amorphous 2:1:3 indium-gallium-zinc oxide, O atom (bonded to 2 In, 1 Ga and 1 Zn; 3.99 Å from the defect) at an O vacancy holding one H (charge +1; as H on metal; the missing O was bonded to 3 In; nearest metals In at 2.1 Å, In at 2.2 Å, In at 2.6 Å, Ga at 2.7 Å and Ga at 3.2 Å); HSE06 on r2SCAN geometries (remark: such values missed their lab check; a learned potential made the glass; the sign means little, as η is near 1); quadrupole coupling C_Q of ¹⁷O 1.65 MHz
amorphous gallium zinc oxide with an atomic Ga:Zn ratio of 1:1, O atom (bonded to 2 Ga and 1 Zn; 2.93 Å from the defect) at an O vacancy holding two H (charge +2; as one H on metal and a hydroxyl; the missing O was bonded to 2 Ga and 1 Zn; nearest metals Ga at 1.8 Å, Zn at 2.2 Å, Ga at 2.9 Å, Zn at 3.1 Å and Ga at 3.2 Å); HSE06 on r2SCAN geometries (remark: such values missed their lab check; a learned potential made the glass); quadrupole coupling C_Q of ¹⁷O 5.16 MHz
amorphous form of InGaZnO<sub>4</sub>, O atom (bonded to 3 In and 1 Ga; 2.71 Å from the defect) at an O vacancy with one H 3.5 Å away (charge -1; as H on metal; the missing O was bonded to 3 In and 1 Ga; the metals nearest to the vacant site are In at 1.6 Å, In at 1.8 Å, In at 2.2 Å, Zn at 3.5 Å and Ga at 3.6 Å); LAK on r2SCAN geometries (remark: such values missed their lab check; a learned potential made the glass; metals trap two of the electrons, and in HSE06 such forms are almost never as stable as charge +1); quadrupole coupling C_Q of ¹⁷O 4.67 MHz
amorphous 2:3:1 indium-gallium-zinc oxide, O atom (bonded to 2 In and 1 Ga; 2.40 Å from the defect) at an O vacancy holding two H (charge 0; as two H on metals; the missing O was bonded to 2 In and 2 Ga; nearest metals Ga at 2.2 Å, In at 2.3 Å, In at 2.4 Å, Ga at 2.5 Å and In at 3.4 Å); DFT (r2SCAN) (remark: such values missed their lab check; a learned potential made the glass); quadrupole coupling C_Q of ¹⁷O 5.78 MHz; field-gradient asymmetry η 0.20
amorphous 1:4:1 indium-gallium-zinc oxide, O atom (bonded to 1 In and 2 Ga; 3.85 Å from the defect) at an O vacancy with one H 2.0 Å away (charge -1; as H on metal; the missing O was bonded to 1 In and 2 Ga; the metals nearest to the vacant site are Ga at 1.5 Å, In at 1.6 Å, Ga at 2.3 Å, Ga at 3.3 Å and Zn at 3.6 Å); DFT (r2SCAN) (remark: such values missed their lab check; a learned potential made the glass; metals trap two of the electrons, and in HSE06 such forms are almost never as stable as charge +1); quadrupole coupling C_Q of ¹⁷O 6.98 MHz; field-gradient asymmetry η 0.14
amorphous In-Zn oxide (In:Zn = 2:1), O atom (bonded to 4 In; 3.54 Å from the defect) at an O vacancy (charge +2; the missing O was bonded to 2 In and 2 Zn; nearest metals Zn at 2.1 Å, In at 2.4 Å, Zn at 2.5 Å, In at 2.7 Å and In at 3.2 Å); LAK on r2SCAN geometries (remark: such values missed their lab check; a learned potential made the glass; the sign means little, as η is near 1); quadrupole coupling C_Q of ¹⁷O -2.01 MHz
amorphous 1:2:1 indium-gallium-zinc oxide, O atom (bonded to 2 Ga and 1 Zn; 3.76 Å from the defect) at an O vacancy with one H 3.9 Å away (charge -1; as H on metal; the missing O was bonded to 2 Ga and 1 Zn; the metals nearest to the vacant site are Ga at 1.3 Å, Ga at 2.1 Å, In at 2.1 Å, Ga at 3.3 Å and Ga at 3.4 Å); LAK on r2SCAN geometries (remark: such values missed their lab check; a learned potential made the glass; metals trap two of the electrons, and in HSE06 such forms are almost never as stable as charge +1); quadrupole coupling C_Q of ¹⁷O 4.63 MHz
amorphous In-Zn oxide (In:Zn = 5:1), O atom (bonded to 2 In and 2 Zn at 1.98 to 2.40 Å), defect-free, quenched sample 7; HSE06 on r2SCAN geometries (remark: such values missed their lab check; a learned potential made the glass; the sign means little, as η is near 1); quadrupole coupling C_Q of ¹⁷O 2.42 MHz
amorphous indium zinc oxide with an atomic In:Zn ratio of 1:5, O atom (bonded to 4 Zn at 1.92 to 2.04 Å) (the lower in coupling of 2 such), undefected host, quenched structure no. 3; HSE06 on r2SCAN geometries (remark: such values missed their lab check; a learned potential made the glass); quadrupole coupling C_Q of ¹⁷O -2.19 MHz
amorphous indium gallium oxide with an atomic In:Ga ratio of 1:2, O atom (of a hydroxyl; neighbours Ga at 1.96 Å (which has 5 O), In at 2.17 Å (4 O); H at 0.978 Å; 0.98 Å from the defect) at interstitial H (charge -1; as a hydroxyl; nearest metals Ga at 2.4 Å, In at 2.8 Å, Ga at 2.9 Å, Ga at 3.1 Å and Ga at 3.4 Å); LAK on r2SCAN geometries (remark: such values missed their lab check; a learned potential made the glass; metals trap two of the electrons, and in HSE06 such forms are almost never as stable as charge +1; the sign means little, as η is near 1); quadrupole coupling C_Q of ¹⁷O -6.16 MHz; field-gradient asymmetry η 0.94
amorphous indium gallium oxide with an atomic In:Ga ratio of 3:1, O atom (bonded to 3 In at 2.13 to 2.22 Å), undefected host, quenched structure no. 8; DFT (r2SCAN) (remark: such values missed their lab check; a learned potential made the glass); quadrupole coupling C_Q of ¹⁷O 3.02 MHz; field-gradient asymmetry η 0.59
amorphous 2:1:2 indium-gallium-zinc oxide, O atom (bonded to 2 In and 2 Zn; to 1 In and 2 Zn without the defect; 2.98 Å from the defect) at an O vacancy (charge +2; the missing O was bonded to 1 In and 3 Zn; nearest metals Zn at 1.9 Å, Zn at 2.4 Å, Zn at 2.4 Å, In at 2.6 Å and Zn at 3.1 Å); HSE06 on r2SCAN geometries (remark: such values missed their lab check; a learned potential made the glass); quadrupole coupling C_Q of ¹⁷O -2.51 MHz
amorphous 3:2:1 indium-gallium-zinc oxide, O atom (bonded to 2 Ga and 1 Zn; to 1 In, 2 Ga and 1 Zn without the defect; 1.67 Å from the defect) at an O vacancy holding two H (charge +2; as one H on metal and a hydroxyl; the missing O was bonded to 2 In, 1 Ga and 1 Zn; nearest metals Zn at 1.8 Å, Ga at 1.9 Å, In at 2.8 Å, In at 2.8 Å and In at 3.2 Å); DFT (r2SCAN) (remark: such values missed their lab check; a learned potential made the glass); quadrupole coupling C_Q of ¹⁷O -4.08 MHz; field-gradient asymmetry η 0.76
amorphous In-Ga oxide (In:Ga = 2:1), O atom (bonded to 3 In and 1 Ga; 3.51 Å from the defect) at interstitial H (charge -1; as H on metal; nearest metals Ga at 1.6 Å, In at 2.3 Å, In at 2.9 Å, In at 3.5 Å and In at 3.6 Å); HSE06 on r2SCAN geometries (remark: such values missed their lab check; a learned potential made the glass; usually not the lowest form at this charge; includes a lasting rearrangement of the glass; the sign means little, as η is near 1); quadrupole coupling C_Q of ¹⁷O -2.73 MHz
amorphous 4:1:1 indium-gallium-zinc oxide, O atom (bonded to 2 In and 1 Ga; 3.74 Å from the defect) at interstitial H (charge -1; as a hydroxyl; nearest metals In at 2.4 Å, Ga at 2.5 Å, In at 2.5 Å, In at 2.6 Å and Zn at 2.7 Å); LAK on r2SCAN geometries (remark: such values missed their lab check; a learned potential made the glass; it may ionize in a larger cell; metals trap two of the electrons, and in HSE06 such forms are almost never as stable as charge +1; includes a lasting rearrangement of the glass; the sign means little, as η is near 1); quadrupole coupling C_Q of ¹⁷O -3.09 MHz
amorphous indium gallium oxide with an atomic In:Ga ratio of 1:5, O atom (bonded to 3 Ga; 2.43 Å from the defect) at an O vacancy holding one H (charge -1; as H on metal; the missing O was bonded to 1 In and 2 Ga; nearest metals Ga at 1.7 Å, In at 1.8 Å, Ga at 2.2 Å, Ga at 3.2 Å and Ga at 3.3 Å); DFT (r2SCAN) (remark: such values missed their lab check; a learned potential made the glass; metals trap two of the electrons, and in HSE06 such forms are almost never as stable as charge +1); quadrupole coupling C_Q of ¹⁷O 4.22 MHz; field-gradient asymmetry η 0.46
amorphous 1:3:6 indium-gallium-zinc oxide, O atom (bonded to 2 Ga and 1 Zn at 1.84 to 2.09 Å), undefected host, quenched structure no. 7; HSE06 on r2SCAN geometries (remark: such values missed their lab check; a learned potential made the glass); quadrupole coupling C_Q of ¹⁷O 5.85 MHz
amorphous gallium zinc oxide with an atomic Ga:Zn ratio of 2:1, O atom (bonded to 3 Ga; 2.59 Å from the defect) at an O vacancy (charge 0; the missing O was bonded to 3 Ga; nearest metals Ga at 1.4 Å, Ga at 1.5 Å, Ga at 2.8 Å, Ga at 3.4 Å and Ga at 3.6 Å); HSE06 on r2SCAN geometries (remark: such values missed their lab check; a learned potential made the glass; includes a lasting rearrangement of the glass); quadrupole coupling C_Q of ¹⁷O 6.74 MHz
amorphous gallium zinc oxide with an atomic Ga:Zn ratio of 5:1, O atom (bonded to 3 Ga; 3.33 Å from the defect) at interstitial H (charge -1; as a hydroxyl; nearest metals Ga at 2.4 Å, Ga at 2.5 Å, Ga at 2.6 Å, Ga at 2.6 Å and Ga at 2.9 Å); LAK on r2SCAN geometries (remark: such values missed their lab check; a learned potential made the glass; metals trap two of the electrons; includes a lasting rearrangement of the glass); quadrupole coupling C_Q of ¹⁷O 4.81 MHz
amorphous 10:1:1 indium-gallium-zinc oxide, O atom (bonded to 4 In; 3.16 Å from the defect) at two interstitial H from a split H2 (charge 0; as one H on metal and a hydroxyl; the metals nearest to either H are In at 1.9 Å, In at 2.0 Å, In at 2.5 Å, In at 2.6 Å and In at 2.7 Å); LAK on r2SCAN geometries (remark: such values missed their lab check; a learned potential made the glass); quadrupole coupling C_Q of ¹⁷O 2.27 MHz
amorphous In-Ga oxide (In:Ga = 1:1), O atom (bonded to 2 In and 1 Ga; 3.83 Å from the defect) at an O vacancy holding one H (charge +1; as H on metal; the missing O was bonded to 1 In and 2 Ga; nearest metals Ga at 1.9 Å, In at 2.3 Å, Ga at 2.8 Å, In at 3.5 Å and In at 3.6 Å); DFT (r2SCAN) (remark: such values missed their lab check; a learned potential made the glass); quadrupole coupling C_Q of ¹⁷O 4.87 MHz; field-gradient asymmetry η 0.39
amorphous gallium zinc oxide with an atomic Ga:Zn ratio of 1:5, O atom (bonded to 4 Zn; 3.60 Å from the defect) at interstitial H (charge -1; as a hydroxyl; nearest metals Zn at 2.5 Å, Zn at 2.5 Å, Zn at 2.6 Å, Zn at 2.6 Å and Zn at 2.9 Å); HSE06 on r2SCAN geometries (remark: such values missed their lab check; a learned potential made the glass; it may ionize in a larger cell; metals trap two of the electrons, and in HSE06 such forms are almost never as stable as charge +1; includes a lasting rearrangement of the glass); quadrupole coupling C_Q of ¹⁷O -2.42 MHz
amorphous In-Zn oxide (In:Zn = 1:1), O atom (bonded to 2 In and 2 Zn at 1.99 to 2.20 Å), defect-free, quenched sample 5; DFT (r2SCAN) (remark: such values missed their lab check; a learned potential made the glass); quadrupole coupling C_Q of ¹⁷O -3.29 MHz; field-gradient asymmetry η 0.32
amorphous 5:1:6 indium-gallium-zinc oxide, O atom (bonded to 3 In and 1 Zn; 3.00 Å from the defect) at an O vacancy with one H 2.5 Å away (charge -1; as H on metal; the missing O was bonded to 2 In and 2 Zn; the metals nearest to the vacant site are In at 1.6 Å, In at 1.9 Å, In at 2.5 Å, Zn at 2.5 Å and Zn at 2.8 Å); HSE06 on r2SCAN geometries (remark: such values missed their lab check; a learned potential made the glass; it may ionize in a larger cell; metals trap two of the electrons, and in HSE06 such forms are almost never as stable as charge +1; includes a lasting rearrangement of the glass; the sign means little, as η is near 1); quadrupole coupling C_Q of ¹⁷O 2.60 MHz